We ran transition-state theory on RPBE with r²SCAN+rVV10's prefactor on a single copper adatom on copper (100) with lead on a quarter of the top-layer lattice sites (remark: not checked against measurements; the adatom is metastable, as it's lower once it enters or rearranges the surface; the added element's arrangement is assumed; the prefactor is assumed, and may be tenfold off) and found that its exchange rate per path with a surface atom at 25 °C is 3.3e+08 s⁻¹, its exchange rate per path with a surface atom at 100 °C is 2.1e+09 s⁻¹, its exchange rate per path with a surface atom at 250 °C is 1.8e+10 s⁻¹ and its exchange rate per path with a surface atom at 400 °C is 5.9e+10 s⁻¹.
We ran transition-state theory on RPBE with r²SCAN+rVV10's prefactor on the Cu monomer on Ta(110) with a quarter of the first-layer atoms replaced by Au (remark: not checked against measurements; the added element's arrangement is assumed; the prefactor is assumed, and may be tenfold off) and found that its exchange rate per path with a surface atom at 25 °C is 1.9 s⁻¹, its exchange rate per path with a surface atom at 100 °C is 520 s⁻¹, its exchange rate per path with a surface atom at 250 °C is 310000 s⁻¹ and its exchange rate per path with a surface atom at 400 °C is 1.1e+07 s⁻¹.